## ordered Mg0.5Zn0.5O [Cmmm], (010)-oriented surface, 3.9-Å-thick slab
MACE-MPA-0 (machine-learned potential) results
surface energy: 2.91 J/m2

## Al2GaP3 [Cc], (010)-oriented surface, 5.8-Å-thick slab
PBE+D3(BJ) results
electron affinity: 5.13 eV

## NiBaS2 [P4/nmm], (100)-oriented surface, 6.5-Å-thick slab
DFT (PBEsol) results
work function: 3.97 eV

## Al2YN3 [P-3m1], (10-10)-oriented surface, 13.4-Å-thick slab
HSEsol results
calculated smallest direct gap: 1.145 eV

## ordered ZnS0.5Se0.5 [P63mc], (10-10)-oriented surface, 6.7-Å-thick slab
DFT (LDA) results
electron affinity: 3.98 eV

## ordered In0.5Ga0.5P0.25As0.5Sb0.25 [Pmm2]
MACE-MPA-0 (machine-learned potential) results
volume: 27.3 Å³/atom

## SnGe6C [P3m1], neutral missing Ge atom (V(Ge)) (site 6 of 6), relative to the pure elements, supercell of 32 atoms
SCAN results
remark: doubtful: it includes the strain energy of another functional's geometry
formation energy: 2.14 eV

## CsGeBr2Cl [Cm], (010) surface, 16.0 Å film
HSE06@PBE results
ionization potential: 6.04 eV